Simulation summary

r2SCAN+rVV10 run on Pca2_1 Hf0.5Zr0.5O2 (001) slab in vacuum (6 cation layers), polar axis along c, alternating Hf/Zr layers, uptake of 1 HCl per 26 Å² on each face, face polarity labels taken from the as-cut slab (remark: not checked against measurements; the film left that phase as it relaxed, and what it became depends on the search) finished: surface excess stress per side of the slab, parallel to the 5.04 Å cell axis (negative if compressive) = -1.43 N/m, surface excess stress per side of the slab, at right angles to the 5.04 Å cell axis (negative if compressive) = -0.23 N/m, magnitude of the shear component of the excess stress per face along the 5.04 Å axis = 1.77 N/m